[r2SCAN] Ca₅Mg₄Al (space group P4/mmm, #123): bulk modulus = 29 GPa
[r²SCAN+rVV10] CdIn₄I₆ (space group P4/mnc, #128): calculated band gap = 1.64 eV
[r2SCAN] Ca2AgZn (space group P21/m): absorption of a small sphere in water (400 to 700 nm) = 41 μm²/μm³, absorption of a small sphere in water (700 to 1350 nm) = 4.3 μm²/μm³
[r2SCAN] CaLa₂Rh₉ (space group R3̄m, #166): absorption of a small sphere in water (400 to 700 nm) = 13 μm²/μm³, absorption of a small sphere in water (700 to 1350 nm) = 3.5 μm²/μm³
[r²SCAN+rVV10 shifted to the HSE06 gap] Sr₄PbTe₅ (space group I4/mmm, #139): refractive index at 589 nm (across c) = 4.09, refractive index at 589 nm (along c) = 2.87
[r2SCAN] K₇CaY₂B₁₅O₃₀ (space group R32, #155): hole mass (in the ab plane) = 6.7 m_e, hole mass (along c) = 7.7 m_e
[r²SCAN+rVV10] FrAg4Cl7 (space group Immm): resistivity times mean free path along worst axis = 842 ×10⁻¹⁶ Ω m², spin polarisation of current = -39 %
[r2SCAN] Sr₆Si₂Bi (space group Immm, #71): mean Bader basin volume (Sr) = 25.8 Å³, mean Bader basin volume (Si) = 41.6 Å³, mean Bader basin volume (Bi) = 68.2 Å³
[r2SCAN] Rh2IrIn4 (space group R-3m): permittivity at 633 nm (ε1) = -5.0, permittivity at 633 nm (ε2) = 18
[r2SCAN] cubic Laves phase CeNi₂: field gradient Vzz (Ce) = 0.00 ×10²¹ V/m², field gradient Vzz (Ni) = -3.17 ×10²¹ V/m², field gradient's asymmetry (Ni) = 0.00, quadrupole coupling size (Ni) = 12.4 MHz, highest NQR line (Ni) = 6.20 MHz
[r2SCAN] PdAgZn₂ (space group Fm3̄m, #225): electrons per atom (filled shells, Pd 4d) = 9.6, band centre from the Fermi level (filled shells, Pd 4d) = -3.20 eV, electrons per atom (filled shells, Ag 4d) = 9.9, band centre from the Fermi level (filled shells, Ag 4d) = -5.49 eV, electrons per atom (filled shells, Zn 3d) = 10, band centre from the Fermi level (filled shells, Zn 3d) = -7.67 eV
[r2SCAN] GaNbO₄ (space group I4₁md, #109): mean electron effective mass = 1.20 m_e
[r²SCAN+rVV10] NaCaBeCl₅ (space group C2/c, #15): distance to the next valence band = 0.00 eV
[r²SCAN+rVV10] Tl2Se3 (space group C2/c): bulk modulus = 28 GPa
[r2SCAN] rhombohedral BaBiO₃ (space group R3̄, #148): hole mass (in the ab plane) = 0.66 m_e, hole mass (along c) = 0.71 m_e
[r2SCAN] Sc₃Mg₂Cu₃ (space group Immm, #71): volume = 18.2 Å³/atom